Q: What does r²SCAN give for trigonal tungsten sulfoselenide in P3̄m1 (superlattice with a 2 + 2 repeat)?
A: The directionally averaged hole effective mass (harmonic mean) is 0.708 m_0.

Q: What does PBEsol give for CuAu-ordered Ga2PAs in P-4m2?
A: The directionally averaged hole effective mass (harmonic mean) is 0.144 m_0.

Q: What does BLYP give for orthorhombic RbKNb₂O₆ in Pma2 (superlattice with a 2 + 2 repeat) (remark: doubtful)?
A: The directionally averaged hole effective mass (harmonic mean) is 1.697 m_0.

Task: estimate the LDA result for Sc2AlInN4 in I-4m2 (1 + 1 superlattice).
Answer: directionally averaged hole effective mass (harmonic mean) 0.672 m_0

Q: What does LDA give for Y2ScInN4 in R-3m (1 + 1 superlattice)?
A: The directionally averaged hole effective mass (harmonic mean) is 0.538 m_0.

In experiments on ZnSe (zincblende, F-43m), the hole mass is 0.6 m_e (300 K).
Q: What does AM05 give for 4H-zinc selenide?
A: The directionally averaged hole effective mass (harmonic mean) is 0.266 m_0.

Task: estimate the PBE result for NaCl-type calcium selenide.
Answer: directionally averaged hole effective mass (harmonic mean) 0.384 m_0

Task: estimate the PBEsol result for monoclinic RbAgY₂F₈ in P2/m (superlattice with a 1 + 1 repeat) (remark: doubtful).
Answer: directionally averaged hole effective mass (harmonic mean) 5.545 m_0

Task: estimate the PBEsol result for tetragonal CsLuScCAs in P4mm (superlattice with a 1 + 1 repeat).
Answer: directionally averaged hole effective mass (harmonic mean) 0.732 m_0

Task: estimate the RPBE+D3(BJ) result for tetragonal ordered AlSb₀.₅As₀.₅ in P4̄m2 (superlattice with a 1 + 1 repeat).
Answer: directionally averaged hole effective mass (harmonic mean) 0.186 m_0

Task: estimate the RPBE+D3 result for tetragonal Al₄P₂AsSb in I4̄.
Answer: directionally averaged hole effective mass (harmonic mean) 0.361 m_0

Q: What does r²SCAN give for monoclinic CdMg₃Se₂S₂ in Cm (superlattice with a 1 + 1 repeat)?
A: The directionally averaged hole effective mass (harmonic mean) is 0.630 m_0.